First-principles data

Sn<sub>2</sub>SeTe (R-3m), neutral Se self-interstitial (Se<sub>i</sub>), relative to the pure elements, supercell of 28 atoms
functional: DFT (PBE)
remark: doubtful: it includes the strain energy of another functional's geometry
formation energy: 2.06 eV

Heusler TiCo<sub>2</sub>Sn (110) surface, t<sub>film</sub> = 4.2 Å
functional: DFT (PBEsol)
magnetic moment: 0.00 μB/atom

AlSb (F-43m), (110) surface, 10.9 Å film
functional: DFT (PBEsol)
ionization potential: 4.86 eV
lab value: ionisation energy 5.22 eV (single crystal, (110) face, 2e+17 carriers per cm³, 300 K, p-type, photoemission threshold)

GeSiCSn (P3m1)
functional: PBE+rVV10L
density of states within about 0.2 eV of the Fermi level: 0.070 states/eV per atom

TiMoS<sub>4</sub> (P-6m2), P-for-S substitution (P<sub>S</sub>) (next to 3 Ti), 1 of 16 replaced
functional: DFT-LDA
remark: doubtful: it includes the strain energy of another functional's geometry
substitution energy: 2.54 eV

Hf<sub>2</sub>TiS<sub>6</sub> (C2/m), 2D sheet, 1-layer slab
functional: PBE+D3(BJ)
theoretical smallest direct gap: 0.566 eV

CrNi3 (I4/mmm), (100) surface, 5.2 Å film
functional: revPBE
remark: not the ground state; doubtful: it includes the strain energy of another functional's geometry
surface energy: 2.49 J/m2

zinc-blende GaN (F-43m), Si substituting for Ga, 1 in 16
functional: DFT (PBE)
substitution energy: -0.10 eV

YCuAs<sub>2</sub> (100) surface (P4/nmm), t<sub>film</sub> = 5.8 Å
functional: DFT (r2SCAN)
mean distance to the nearest neighbour: 2.606 Å
distance between the film's outermost nuclei: 4.419 Å
shortest distance between two atoms: 2.361 Å

GeSi<sub>5</sub>N<sub>8</sub> (I-4)
functional: hybrid DFT (HSE06)
theoretical widest gap near the Fermi level: 5.181 eV
theoretical gap between filled and empty levels: 5.181 eV

CuAl<sub>7</sub> (C2/m), neutral Cu-on-Al antisite defect (Cu<sub>Al</sub>) (site 2 of 4), 24 atoms per supercell
functional: DFT (r2SCAN)
density of states within about 0.4 eV of the Fermi level: 0.374 states/eV per atom

GeSiN<sub>2</sub>O, (100)-oriented slab, thickness t ≈ 10 Å (ordered-cell indices)
functional: DFT (PBE)
ionization potential: 6.74 eV

HfSnS<sub>2</sub>Se<sub>2</sub> (C2/m), 2D sheet, 1-layer slab
functional: DFT-LDA
density of states within about 0.2 eV of the Fermi level: 0.173 states/eV per atom

Hf<sub>2</sub>GeSiO<sub>8</sub> (I-4), neutral O vacancy (V<sub>O</sub>) (next to 1 Ge), relative to the pure elements, supercell of 24 atoms
functional: DFT (PBE)
remark: doubtful: it includes the strain energy of another functional's geometry
formation energy: 3.56 eV

zincblende cadmium sulphide (110) surface, t<sub>film</sub> = 10.3 Å
functional: SCAN
theoretical band gap: 1.93 eV
lab value: bulk CdS (sphalerite, F-43m): band gap 2.42 eV (298 K)

Cu<sub>3</sub>Ni<sub>5</sub> (I4/mmm)
functional: SevenNet-l3i5 (machine-learned potential)
bulk modulus: 171 GPa

CoSnCl<sub>6</sub> (R3), 2D sheet, 1-layer slab
functional: DFT-LDA
density of states within about 0.2 eV of the Fermi level: 0.824 states/eV per atom
spin polarisation near the Fermi level: -99.90 %
largest spin moment on one atom: 2.445 μB

VW<sub>2</sub>NbS<sub>8</sub> (Pmm2)
functional: PBE+D3(BJ)
lattice constant a: 3.189 Å
lattice constant b: 11.94 Å
lattice constant c: 5.520 Å

monoclinic GaAlO<sub>3</sub> (001) surface (C2/m), t<sub>film</sub> = 11.1 Å
functional: SevenNet-l3i5 (machine-learned potential)
surface energy: 1.13 J/m2

CaBi2, (001) film, about 9 Å thick
functional: DFT (PBEsol)
remark: doubtful
density of states within about 0.2 eV of the Fermi level: 0.466 states/eV per atom

wurtzite zinc selenide (10-10) surface, t<sub>film</sub> = 13.8 Å
functional: PET-OMat-S (machine-learned potential)
surface energy: 0.27 J/m2
lab value: ZnSe (F-43m): surface energy 0.6 J/m² ((110) face, fracture energy, fracture experiments)

CuInSSe (P3m1), (11-20) surface, 6.0 Å film
functional: DFT (PBEsol)
electron affinity: 4.56 eV

Ta<sub>2</sub>Te<sub>2</sub>SeS (P3m1)
functional: DFT-LDA
remark: doubtful: it includes the strain energy of another functional's geometry
formation energy: -0.63 eV/atom

InGaAl2Sb4 (I-42m)
functional: DFT (PBEsol)
remark: doubtful
static dielectric constant: 18.0

Ga6Te5S, sheet
functional: HSE06@PBE
theoretical band gap: 2.22 eV

Mg3Au (P63/mmc), (0001) surface, 8.5 Å film
functional: DFT (PBE)
mean distance to the nearest neighbour: 2.785 Å
distance between the film's outermost nuclei: 6.948 Å
shortest distance between two atoms: 2.722 Å

InGaN<sub>2</sub>, (11-20)-oriented slab, ≈8-Å-thick layer with the outermost In substituted by Sb, indices in the ordered crystal's lattice basis
functional: PBE0@PBE
ionization potential: 6.02 eV

NiNb<sub>2</sub>S<sub>5</sub> (Cmcm), 2D sheet, 2 layers thick
functional: PBE+D3(BJ)
work function: 5.62 eV

CuPt-ordered AlGaAs2 (R3m), (11-20) surface, 6.1 Å film
functional: PET-OMat-S (machine-learned potential)
surface energy: 0.67 J/m2

fluorite-type CoSi2 (Fm-3m), (111) surface, 15.3 Å film
functional: revPBE
work function: 4.94 eV
lab value: CoSi2 (Fm-3m): work function 4.4 eV

Co<sub>3</sub>PtGeSi<sub>3</sub> (R3)
functional: MACE-MPA-0 (machine-learned potential)
formation energy: -0.43 eV/atom

chalcopyrite zinc silicon phosphide (I-42d)
functional: DFT (PBE)
elastic constant C44: 70.54 GPa